Simulation summary

Q: What does PBEsol give for Li2PtAl [F-43m]?
A: The density of states N(E) averaged over approximately E_F ± 0.2 eV is 0.339 states/eV per atom, the average Fermi velocity is 8.609 10⁵ m/s, the isotropically averaged Drude plasma energy is 7.390 eV and the product of resistivity and electron mean free path, averaged over directions is 8.559 10⁻¹⁶ Ω m².